{"formula": "P21/c HfO2 with N substituting on 3.12% of anion sites, charge-balanced by O vacancies at 1.56% site concentration", "case": "clamped to the polar phase's (111) plane at +2% biaxial strain, in its own lowest orientation, Hf32O61N2 cell", "xc": "r²SCAN+rVV10", "remark": "not checked against measurements", "energy relative to the polar Pca21 film [meV per formula unit]": -17.1}
{"formula": "N:Hf0.5Zr0.5O2 (antipolar Pbca, N on 3.12% of anion sites, compensating V_O on 1.56% of O sites)", "case": "clamped to the polar phase's (111) plane at +2% biaxial strain, in its own lowest orientation, one quasi-random Hf16Zr16O61N2 cell", "xc": "r²SCAN+rVV10", "remark": "not checked against measurements", "energy relative to the polar Pca21 film [meV per formula unit]": -5.4}